{"formula": "HNMe2 adsorbed on Si(111), with one F on each top Si atom", "case": "coverage 0.87 per nm², intact", "xc": "r2SCAN+rVV10", "remark": "an idealized termination; some Bader basins are ill defined", "net Bader charge of the adsorbate [e]": 0.10}
{"formula": "rutile TiO₂", "case": "Re-on-Ti substitution, net spin 2 μB at charge +1 and 3 μB at charge 0, in a metastable form at charge +1", "xc": "HSE06", "remark": "depends on the cell's size", "configuration coordinate displacement ΔQ for the +1/0 transition [amu^½ Å]": 2.32, "max. atomic displacement, +1/0 [Å]": 0.10}
{"formula": "B₂H₆ on clean β-Si₃N₄(0001)", "case": "coverage 0.67 per nm², intact", "xc": "ωB97M-V//r2SCAN+rVV10", "remark": "not checked against measurements; the surface is metastable, as it has a lower form; at best metastable, as a reacted form is lower in r2SCAN+rVV10", "adsorption energy, negative when adsorption is favourable [eV]": -0.79}
{"formula": "interstitial phosphorus just below the iridium (100) surface", "case": "1.7 P atoms/nm², most stable site up to 2.15 Å deep", "xc": "rev-vdW-DF2", "remark": "the real surface reconstructs, unlike this one; a host atom moved far off its site", "greatest distance moved by a host atom [Å]": 1.33, "host-lattice strain energy [eV]": 4.38}